First-principles data

Task: estimate the r2SCAN result for Sc2Mn3RhSi4 [P-4m2].
Answer: electron occupation of the 3p subshell per silicon atom 3.1 and normalized first moment of the occupied Si 3p projected density of states about E<sub>F</sub> -3.79 eV

Q: What does r2SCAN+U give for Ac2MnScO6 [P4/mmm]?
A: The local magnetic moment on Mn is 3.40 Bohr magnetons.

Task: estimate the r2SCAN+U result for monoclinic BaO<sub>8</sub>P<sub>2</sub>Pu [C2/m, No. 12].
Answer: ΔH<sub>f</sub> -3.08 eV atom⁻¹

Q: What does r2SCAN give for monoclinic Ca<sub>3</sub>In<sub>4</sub>Mg<sub>2</sub> [C2/m, No. 12]?
A: The Fermi-level DOS projected onto Ca 3d orbitals (per eV per Ca atom) is 0.34, the Fermi-level DOS projected onto In 5s orbitals (per eV per In atom) is 0.045 and the Fermi-level DOS projected onto In 5p orbitals (per eV per In atom) is 0.29.

Task: estimate the HSE06 result for monoclinic ordered Ge<sub>0.4375</sub>Si<sub>0.5625</sub> [Pm, No. 6].
Answer: computed smallest direct band-gap energy E<sub>g</sub>,dir 1.15 eV and computed E<sub>g</sub>^SOC 0.94 eV

Q: What does r2SCAN give for the 119Sn Mössbauer spectrum of tetragonal In<sub>5</sub>Mg<sub>8</sub>Sn [I-4, No. 82]?
A: The Sn isomer shift relative to CaSnO<sub>3</sub> or SnO<sub>2</sub> is 2.35 mm/s, the tin quadrupole splitting Δ is -1.61 mm/s, the V<sub>zz</sub> at the Sn nucleus is 19.4 ×10²¹ V/m² and the asymmetry parameter of the electric field gradient at Sn is 0.00.

Task: estimate the r2SCAN result for monoclinic CdGe<sub>2</sub>Na<sub>6</sub> [C2/m, No. 12].
Answer: V<sub>zz</sub> at the Cd nucleus -24.2 ×10²¹ V/m², asymmetry parameter of the electric field gradient at Cd 0.09, V<sub>zz</sub> at the Ge nucleus -4.09 ×10²¹ V/m², asymmetry parameter of the electric field gradient at Ge 0.11, absolute value of the nuclear quadrupole coupling constant of germanium 19.4 MHz and highest pure quadrupole resonance frequency of germanium 3.22 MHz

Q: What does r2SCAN+U give for monoclinic AgFeO<sub>8</sub>Se<sub>2</sub> [C2/m, No. 12]?
A: The shear modulus of elasticity is 24.4 GPa, the tensile modulus is 62.1 GPa, the Poisson ratio (ν) is 0.27, the calculated density is 4.53 g/cm3, the bulk modulus is 31.8 GPa and the universal anisotropic index is 2.6.